Simulation summary

formula & space group & case & method & remark & result & measured \\
\hline
monoclinic Mg$_{2}$Pd$_{2}$TeSeO$_{12}$ & C2 & - & DFT (r2SCAN) & - & average volume per atom 10.9 Å3/atom & - \\
tetragonal MnOsSe$_{2}$ & P$\bar{4}$m2 & - & MS0 & - & magnetic moment per atom 0.62 Bohr magnetons per atom & - \\
rhombohedral CdFeC$_{2}$O$_{6}$ & R$\bar{3}$ & opposite spins on successive (10$\bar{1}$0) layers & PBE0 & - & calculated VBM–CBM gap 4.16 eV & - \\
monoclinic FrAg$_{2}$CuTe$_{2}$ & C2/m & using the FrAg$_{2}$CuSe$_{2}$ cell parameters & hybrid DFT (HSE06) & - & bulk modulus B 17 GPa & - \\
triclinic C$_{28}$H$_{26}$Ge$_{2}$ & P$\bar{1}$ & - & rVV10 & - & E$_{form}$ -0.02 eV atom⁻¹ & - \\
orthorhombic Ta$_{5}$Sn & Cmmm & - & DFT (PBEsol) & - & wavenumber of the lowest-lying optical phonon at the Brillouin zone centre (negative if imaginary) 65.11 cm-1 & - \\
monoclinic Hf$_{4}$Mo & C2/m & - & rev-vdW-DF2 & - & density of electronic states g(E) within roughly 0.2 eV on either side of the Fermi level 1.038 states/eV per atom & - \\
AcFeO6Br & P312 & - & SevenNet-0 (machine-learned potential) & without LO-TO splitting & top zone-centre optical mode 579 cm-1 & - \\
In2PSb & P-4m2 & at 6 GPa & DFT-LDA & - & average volume per atom 21.5 Å3/atom & - \\
orthorhombic Ba$_{4}$BiI$_{5}$ & Immm & sheared by +3.38% between the [010] and [001] axes & evGW@r2SCAN & - & calculated lowest direct band-gap energy E$_{dir}$ 2.786 eV & - \\
hexagonal Te$_{2}$Se & P6$_{3}$mc & uniaxially strained by +3% along [0001] & HSE06+D3 & - & mean transverse strain ε$_{trans}$ -0.255 % & - \\
orthorhombic Al$_{2}$PoTe$_{2}$ & Imm2 & - & DFT (PBEsol) & - & hole conductivity effective mass (directional harmonic mean) 0.524 m_0; Voigt–Reuss–Hill shear modulus 15.87 GPa; modulus of elasticity (Hill average) 39.70 GPa; Poisson's ratio ν$_{H}$ in the Hill approximation 0.251; longitudinal wave speed c$_{L}$ in a polycrystal 2.982 km s⁻¹ & - \\
triclinic Fe$_{4}$Co$_{6}$MnPd$_{5}$ & P$\bar{1}$ & - & DFT (PBEsol) & - & average volume per atom 12.3 Å3/atom & - \\
monoclinic C$_{16}$H$_{6}$Cl$_{2}$N$_{4}$ & P2$_{1}$/c & external pressure of 2 GPa & r2SCAN+D3(BJ) & - & hole conductivity effective mass (directional harmonic mean) 2.188 m_0 & - \\
orthorhombic SrCaIrPtSn$_{4}$ & Amm2 & +1% isotropic strain within the (001) plane & DFT (r2SCAN) & - & density of electronic states g(E) within roughly 0.2 eV on either side of the Fermi level 0.372 states/eV per atom; strain energy 2.557 meV/atom; average in-plane normal stress (+ tensile, − compressive) 1.655 GPa & - \\
orthorhombic MgHg$_{2}$Te$_{3}$ & Imm2 & - & HSEsol & - & calculated lowest direct band-gap energy E$_{dir}$ 0.931 eV & - \\
monoclinic Rb$_{2}$K$_{2}$AgAuP$_{2}$ & Pm & under biaxial strain of +1.5% in the (010) plane, other dimensions fixed & M06 & - & calculated lowest direct band-gap energy E$_{dir}$ 2.467 eV & - \\
NbTiSn2Se8 & C2/m & - & hybrid DFT (HSE06) & doubtful: it includes the strain energy of another functional's geometry & E$_{form}$ -0.68 eV atom⁻¹ & - \\
C2H6Hg & P21/c & - & rVV10 & - & average volume per atom 10.6 Å3/atom & - \\
trigonal IrSF & P3m1 & - & HSE06+D3 & - & calculated lowest direct band-gap energy E$_{dir}$ 3.254 eV; Voigt–Reuss–Hill shear modulus 32.48 GPa; modulus of elasticity (Hill average) 80.59 GPa; C11 213.0 GPa; C12 59.28 GPa; C13 19.35 GPa & - \\
P2S3 & P21/c & - & PET-MAD-S 1.6+D3(BJ) (machine-learned potential) & - & E$_{form}$ -0.26 eV atom⁻¹ & P2S3 (phase not stated): formation enthalpy -80 kJ/mol \\
rhombohedral Ru$_{3}$RhCo$_{3}$ & R3m & - & DFT (PBEsol) & - & magnetic moment per atom 0.54 Bohr magnetons per atom & - \\
tetragonal Sr$_{2}$Ca$_{2}$Sb$_{2}$S & I4/mmm & sheared by +2.25% between the [001] and [110] axes & GLLB-SC & - & calculated lowest direct band-gap energy E$_{dir}$ 2.390 eV & - \\
tetragonal Li$_{2}$CaZrAs$_{4}$ & P4mm & - & DFT (r2SCAN) & - & density of electronic states g(E) within roughly 0.2 eV on either side of the Fermi level 0.316 states/eV per atom & - \\
Cs2Se5 & C2/m & - & DFT (PBEsol) & doubtful & hole conductivity effective mass (directional harmonic mean) 0.540 m_0 & - \\
hexagonal ZnTe & P6$_{4}$22 & under biaxial strain of -3% in the (10$\bar{1}$0) plane, other dimensions fixed & bond-order (force field) & - & strain energy 24.95 meV/atom; average in-plane normal stress (+ tensile, − compressive) -5.793 GPa & - \\
tetragonal Fe$_{5}$RhPt$_{2}$ & I4/mmm & - & DFT (r2SCAN) & doubtful: it includes the strain energy of another functional's geometry & E$_{form}$ -0.17 eV atom⁻¹ & - \\
Ti3Co4Rh & R-3m & - & PET-OMat-S (machine-learned potential) & - & average volume per atom 12.8 Å3/atom & - \\
orthorhombic Cs$_{4}$Ca$_{2}$Cl$_{4}$IBr$_{3}$ & Amm2 & uniaxially strained by -0.5% along [010] & RS-DDH & - & calculated lowest direct band-gap energy E$_{dir}$ 6.877 eV & - \\
cubic Mo$_{3}$Hg & Pm$\bar{3}$n & - & r2SCAN+rVV10 & - & E$_{form}$ 0.38 eV atom⁻¹ & - \\
orthorhombic BaSeCl & Immm & - & hybrid DFT (HSE06) & - & average volume per atom 34.2 Å3/atom & - \\
tetragonal YBiO$_{4}$ & I4$_{1}$/amd & under biaxial strain of -2.4% in the (001) plane, other dimensions fixed & DFT (r2SCAN) & - & CBM effective mass 0.30 m_0 & - \\